Calculations on the (11-20) surface of Al4P2S3 (space group P-6m2) (7.5 Å film) with DFT (PBE) yield a mean nearest-neighbour (NN) spacing of 2.291 Å, a film thickness t from the outermost nuclear positions of 8.705 Å and a minimum atomic pair distance r_min of 2.257 Å.
Calculations on an ultrathin sheet of HfPtS4 (space group P2/m) (3-layer stack) with PBE+D3(BJ) yield a mean nearest-neighbour (NN) spacing of 2.431 Å, a thickness excluding van der Waals radii of 14.28 Å and a mean interlayer distance of 5.611 Å.
Calculations on TiTaSi4(110) (space group F222) (film thickness 8.3 Å) with DFT (PBE) yield a mean nearest-neighbour (NN) spacing of 2.520 Å, a film thickness t from the outermost nuclear positions of 7.315 Å and a minimum atomic pair distance r_min of 2.474 Å.
With DFT (PBEsol), we obtain for PtNiGe2(010) (space group P2_1/m) (film thickness 5.4 Å) a mean nearest-neighbour (NN) spacing of 2.357 Å, a film thickness t from the outermost nuclear positions of 3.576 Å and a minimum atomic pair distance r_min of 2.297 Å.
Calculations on wurtzite BN(10-10) (film thickness 11.1 Å) with DFT (PBE) yield a mean nearest-neighbour (NN) spacing of 1.515 Å, a film thickness t from the outermost nuclear positions of 9.474 Å and a minimum atomic pair distance r_min of 1.393 Å.
Calculations on wurtzite ZnSe(11-20) (space group P6_3mc) (film thickness 4.0 Å) with DFT (PBEsol) yield a mean nearest-neighbour (NN) spacing of 2.363 Å, a film thickness t from the outermost nuclear positions of 2.354 Å and a minimum atomic pair distance r_min of 2.363 Å.
With DFT (PBEsol), we obtain for the (010) surface of InSn (space group C2/m) (5.1 Å film) a mean nearest-neighbour (NN) spacing of 3.176 Å, a film thickness t from the outermost nuclear positions of 3.238 Å and a minimum atomic pair distance r_min of 3.030 Å.
With DFT (r2SCAN), we obtain for the (010) surface of MgZn2Se3 (space group Imm2) (18.3 Å film) a mean nearest-neighbour (NN) spacing of 2.446 Å, a film thickness t from the outermost nuclear positions of 16.68 Å and a minimum atomic pair distance r_min of 2.388 Å.
With PBE+D3(BJ), we obtain for an ultrathin sheet of InS (space group P6_3/mmc) (3-layer stack) a mean nearest-neighbour (NN) spacing of 2.529 Å, a thickness excluding van der Waals radii of 21.34 Å and a mean interlayer distance of 8.084 Å.
With DFT (PBE), we obtain for Heusler Co2MnGa(110) (space group Fm-3m) (film thickness 4.0 Å) a mean nearest-neighbour (NN) spacing of 2.473 Å, a film thickness t from the outermost nuclear positions of 2.719 Å and a minimum atomic pair distance r_min of 2.467 Å.
Calculations on NaCl-type YSb(110) (film thickness 6.5 Å) with DFT (PBEsol) yield a mean nearest-neighbour (NN) spacing of 3.011 Å, a film thickness t from the outermost nuclear positions of 4.621 Å and a minimum atomic pair distance r_min of 2.955 Å.
Calculations on the (010) surface of NaNO2 (space group Imm2) (5.4 Å film) with DFT (r2SCAN) yield a mean nearest-neighbour (NN) spacing of 1.518 Å, a film thickness t from the outermost nuclear positions of 4.810 Å and a minimum atomic pair distance r_min of 1.237 Å.
Calculations on TiMoC(11-20) (space group P3m1) (film thickness 4.5 Å) with DFT (PBE) yield a mean nearest-neighbour (NN) spacing of 2.041 Å, a film thickness t from the outermost nuclear positions of 2.999 Å and a minimum atomic pair distance r_min of 2.008 Å.
With DFT (r2SCAN), we obtain for anti-NiAs-type NbN(10-10) (film thickness 10.2 Å) a mean nearest-neighbour (NN) spacing of 2.170 Å, a film thickness t from the outermost nuclear positions of 9.056 Å and a minimum atomic pair distance r_min of 2.136 Å.
With PBE+D3(BJ), we obtain for an ultrathin sheet of NbWMo2S8 (space group Cm) (1-layer slab) a mean nearest-neighbour (NN) spacing of 2.410 Å, a thickness excluding van der Waals radii of 3.141 Å, a lattice parameter along the a axis of 3.206 Å and a cell length b of 11.11 Å.
Calculations on the (100) surface of K2HgO2 (space group I4/mmm) (7.8 Å film) with DFT (PBEsol) yield a mean nearest-neighbour (NN) spacing of 2.176 Å, a film thickness t from the outermost nuclear positions of 6.066 Å and a minimum atomic pair distance r_min of 1.966 Å.
With PBE+D3(BJ), we obtain for a sheet of NbWTe4 (space group Pmn21) (1 layer) a mean nearest-neighbour (NN) spacing of 2.770 Å, a thickness excluding van der Waals radii of 4.287 Å, a lattice parameter along the a axis of 3.309 Å and a cell length b of 6.483 Å.
Calculations on PtCu3(010) (space group C2/m) (film thickness 6.8 Å) with DFT (PBEsol) yield a mean nearest-neighbour (NN) spacing of 2.488 Å, a film thickness t from the outermost nuclear positions of 5.248 Å and a minimum atomic pair distance r_min of 2.460 Å.
Calculations on the (11-20) surface of InAlPSb (space group R3m) (6.3 Å film) with DFT-LDA yield a mean nearest-neighbour (NN) spacing of 2.485 Å, a film thickness t from the outermost nuclear positions of 5.136 Å and a minimum atomic pair distance r_min of 2.346 Å.
Calculations on TaW(010) (space group Cmmm) (film thickness 9.3 Å) with DFT (PBE) yield a mean nearest-neighbour (NN) spacing of 2.747 Å, a film thickness t from the outermost nuclear positions of 6.975 Å and a minimum atomic pair distance r_min of 2.703 Å.
Calculations on Ti4CN3(110) (space group P4/mmm) (film thickness 4.2 Å) with DFT (PBEsol) yield a mean nearest-neighbour (NN) spacing of 2.044 Å, a film thickness t from the outermost nuclear positions of 2.281 Å and a minimum atomic pair distance r_min of 2.009 Å.
Calculations on an ultrathin sheet of ordered MoS0.5Se1.5 (space group Pmn2_1) (2-layer stack) with PBE+D3(BJ) yield a mean nearest-neighbour (NN) spacing of 2.464 Å, a thickness excluding van der Waals radii of 9.726 Å and a mean interlayer distance of 6.323 Å.
Calculations on a film with its surfaces parallel to the (110) planes of InTe (t ≈ 11 Å, outermost In atoms replaced with Cd) with DFT (PBE) yield a mean nearest-neighbour (NN) spacing of 3.009 Å, a thickness excluding van der Waals radii of 8.813 Å and a nearest-neighbor distance between a substituted site and the rest of the film of 2.948 Å.
With DFT (PBE), we obtain for a film with its surfaces parallel to the (110) planes of WGeSi (t ≈ 9 Å, outermost Ge atoms replaced with Sn) a mean nearest-neighbour (NN) spacing of 2.614 Å, a thickness excluding van der Waals radii of 8.784 Å and a nearest-neighbor distance between a substituted site and the rest of the film of 2.820 Å.